Computed values

Q: What does DFT-PBEsol give for fcc palladium (-3% biaxial (001) strain at constant perpendicular cell length)?
A: The (ρλ)_ab is 3.758 10⁻¹⁶ Ω m², the ρλ along the c-axis is 3.809 10⁻¹⁶ Ω m², the ΔE vs. the undeformed cell is 38.85 meV per atom and the mean in-plane stress σ∥ (positive = tensile) is -15.62 GPa.

Task: estimate the DFT-PBEsol result for MoReTaP₃ (P6̄, #174).
Answer: (ρλ)_ab 36.98 10⁻¹⁶ Ω m², ρλ along the c-axis 15.89 10⁻¹⁶ Ω m², Hill-averaged Poisson ratio 0.262, vL (polycrystal) 6.302 km s⁻¹, polycrystalline shear wave velocity 3.579 km s⁻¹ and elastic-constant Debye temperature TD 486.8 K

Q: What does optB86b-vdW give for face-centered cubic iridium ((001)-plane biaxial strain: +3%)?
A: The (ρλ)_ab is 3.638 10⁻¹⁶ Ω m², the ρλ along the c-axis is 4.142 10⁻¹⁶ Ω m², the ΔE vs. the undeformed cell is 48.04 meV per atom and the mean in-plane stress σ∥ (positive = tensile) is 16.85 GPa.

Q: What does DFT-r2SCAN give for Cu (Fm-3m) (+0.8% biaxial strain in the (001) plane)?
A: The (ρλ)_ab is 6.576 10⁻¹⁶ Ω m², the ρλ along the c-axis is 6.630 10⁻¹⁶ Ω m², the ΔE vs. the undeformed cell is 0.409 meV per atom and the mean in-plane stress σ∥ (positive = tensile) is 0.858 GPa.

Task: estimate the DFT-PBEsol result for delta′-niobium(III) nitride.
Answer: (ρλ)_ab 24.02 10⁻¹⁶ Ω m² and ρλ along the c-axis 16.23 10⁻¹⁶ Ω m²

Task: estimate the RPBE result for delta-niobium dihydride (-2.4% strain applied along the [001] axis).
Answer: (ρλ)_ab 7.565 10⁻¹⁶ Ω m² and ρλ along the c-axis 9.117 10⁻¹⁶ Ω m²

Q: What does DFT-PBEsol give for gamma-MoC (P-6m2) (at 20 GPa)?
A: The (ρλ)_ab is 14.70 10⁻¹⁶ Ω m² and the ρλ along the c-axis is 17.69 10⁻¹⁶ Ω m².

Task: estimate the DFT-r2SCAN result for Al₃Ag (P6̄m2, #187).
Answer: (ρλ)_ab 8.060 10⁻¹⁶ Ω m² and ρλ along the c-axis 8.096 10⁻¹⁶ Ω m²

Q: What does DFT-r2SCAN give for Sn₂CuNi (P3̄m1, #164)?
A: The (ρλ)_ab is 8.592 10⁻¹⁶ Ω m² and the ρλ along the c-axis is 12.23 10⁻¹⁶ Ω m².

Task: estimate the PW91 result for face-centered cubic gold (+2% biaxial (001) strain at constant perpendicular cell length).
Answer: (ρλ)_ab 8.919 10⁻¹⁶ Ω m², ρλ along the c-axis 8.962 10⁻¹⁶ Ω m², ΔE vs. the undeformed cell 11.51 meV per atom and mean in-plane stress σ∥ (positive = tensile) 4.859 GPa

Q: What does DFT-PBE give for WSi (P6̄m2, #187)?
A: The (ρλ)_ab is 21.23 10⁻¹⁶ Ω m² and the ρλ along the c-axis is 13.71 10⁻¹⁶ Ω m².

Task: estimate the DFT-PBEsol result for B2 AgSc (Pm3̄m, #221) (+1% strain applied along the [001] axis).
Answer: (ρλ)_ab 10.50 10⁻¹⁶ Ω m², ρλ along the c-axis 9.859 10⁻¹⁶ Ω m², ΔE vs. the undeformed cell 0.087 meV per atom and uniaxial normal stress (compression negative) 0.297 GPa

Task: estimate the DFT-r2SCAN result for PdHf₂ (I4/mmm, #139) (+1% biaxial (001) strain at constant perpendicular cell length).
Answer: (ρλ)_ab 12.09 10⁻¹⁶ Ω m², ρλ along the c-axis 12.79 10⁻¹⁶ Ω m², ΔE vs. the undeformed cell 3.908 meV per atom and mean in-plane stress σ∥ (positive = tensile) 3.203 GPa

Q: What does DFT-r2SCAN give for cubic columbium carbide ((001)-plane biaxial strain: +2%)?
A: The (ρλ)_ab is 7.341 10⁻¹⁶ Ω m², the ρλ along the c-axis is 7.168 10⁻¹⁶ Ω m², the ΔE vs. the undeformed cell is 19.88 meV per atom and the mean in-plane stress σ∥ (positive = tensile) is 13.50 GPa.

Q: What does DFT-r2SCAN give for PdTe2 (P-3m1)?
A: The (ρλ)_ab is 13.72 10⁻¹⁶ Ω m² and the ρλ along the c-axis is 15.36 10⁻¹⁶ Ω m².

Task: estimate the DFT-PBEsol result for InZr (P4/nmm, #129).
Answer: (ρλ)_ab 8.077 10⁻¹⁶ Ω m² and ρλ along the c-axis 11.85 10⁻¹⁶ Ω m²

Task: estimate the optB88-vdW result for B2 ruthenium monoaluminide (Pm3̄m, #221) ((001)-plane biaxial strain: +2.4%).
Answer: (ρλ)_ab 6.077 10⁻¹⁶ Ω m², ρλ along the c-axis 5.352 10⁻¹⁶ Ω m² and mean in-plane stress σ∥ (positive = tensile) 7.116 GPa

Q: What does DFT-PBEsol give for AlB2-type niobium diboride?
A: The (ρλ)_ab is 6.196 10⁻¹⁶ Ω m² and the ρλ along the c-axis is 5.831 10⁻¹⁶ Ω m².

Task: estimate the DFT-r2SCAN result for W₂Nb (P3̄m1, #164).
Answer: (ρλ)_ab 8.329 10⁻¹⁶ Ω m² and ρλ along the c-axis 8.473 10⁻¹⁶ Ω m²

Q: What does PBE+D3 give for B2 ZnAu (Pm3̄m, #221) (-0.5% strain applied along the [111] axis)?
A: The (ρλ)_ab is 8.304 10⁻¹⁶ Ω m², the ρλ along the c-axis is 8.083 10⁻¹⁶ Ω m², the ΔE vs. the undeformed cell is 0.154 meV per atom and the uniaxial normal stress (compression negative) is -0.617 GPa.

Task: estimate the DFT-r2SCAN result for L10 CuAu ((001)-plane biaxial strain: +1.5%).
Answer: (ρλ)_ab 7.291 10⁻¹⁶ Ω m² and ρλ along the c-axis 8.713 10⁻¹⁶ Ω m²

Q: What does DFT-r2SCAN give for AlC₂ (P6/mmm, #191) (at the lattice parameters of AlB₂)?
A: The (ρλ)_ab is 3.239 10⁻¹⁶ Ω m² and the ρλ along the c-axis is 7.519 10⁻¹⁶ Ω m².

Q: What does DFT-r2SCAN give for dibarium nitride (Ba₂N) (R3̄m, #166)?
A: The (ρλ)_ab is 24.52 10⁻¹⁶ Ω m² and the ρλ along the c-axis is 111.8 10⁻¹⁶ Ω m².

Q: What does DFT-r2SCAN give for β′-ZnCu ((111)-plane biaxial strain: -1%)?
A: The (ρλ)_ab is 7.068 10⁻¹⁶ Ω m², the ρλ along the c-axis is 7.125 10⁻¹⁶ Ω m², the ΔE vs. the undeformed cell is 2.355 meV per atom and the mean in-plane stress σ∥ (positive = tensile) is -3.152 GPa.